Compound; Space group; System; Functional; Result
MoTa₄SSe₉; R3m, rhombohedral; -; rVV10; DOS within ~0.4 eV of EF 0.558 states/eV per atom
Mg₂Sr₂SiGe; Ima2, orthorhombic; -; r2SCAN meta-GGA; "DOS within ~0.4 eV of EF 0.081 states/eV per atom; energy relative to the ordered P4mm structure -0.037 meV per atom"
NpNi2Ge2; P4/mmm; +1% uniaxial strain along [001]; DFT-LDA; "DOS within ~0.4 eV of EF 1.892 states/eV per atom; maximum local spin moment 3.394 μ_B"
TaPd₃TeSe₇; Pm, monoclinic; +1.2% strain applied along the [001] axis; r²SCAN+D3(BJ); DOS within ~0.4 eV of EF 0.364 states/eV per atom
Cu₃Ni₄LuO₁₂; Im3̄, cubic; -; GAM; DOS within ~0.4 eV of EF 0.517 states/eV per atom
Hf2Zr2CrN5; Immm; spins alternating (001) planes; DFT (PBEsol); "DOS within ~0.4 eV of EF 0.357 states/eV per atom; maximum local spin moment 2.452 μ_B; energy difference ΔE relative to the ferromagnetically initialised solution 2.47 meV per Cr atom"
Pt₅Co₃; Cmmm, orthorhombic; magnetic moments reversed on every other (100) plane; DFT (PBEsol); "DOS within ~0.4 eV of EF 1.405 states/eV per atom; maximum local spin moment 1.919 μ_B; energy difference ΔE relative to the calculation started from ferromagnetic (FM) order 44.35 meV per Co atom"
V₂CuLaO₇Cl; P4/mmm, tetragonal; in the LaCuTa₂O₇Cl lattice; DFT (PBEsol); "DOS within ~0.4 eV of EF 0.386 states/eV per atom; near-EF spin polarization -22.86 %; maximum local spin moment 0.477 μ_B"
HfTi2PdNi3P4; Pm; +1% biaxial strain in the (001) plane; AM05; DOS within ~0.4 eV of EF 0.395 states/eV per atom
Ti4RuFe3; I4/mmm; -; LAK; DOS within ~0.4 eV of EF 0.202 states/eV per atom
Bi₂In₆Ti₁₅As; Fmmm, orthorhombic; -; OFR2; DOS within ~0.4 eV of EF 0.892 states/eV per atom
Ni7Ge2Si2; P3m1; at 3 GPa; r2SCAN meta-GGA; DOS within ~0.4 eV of EF 0.491 states/eV per atom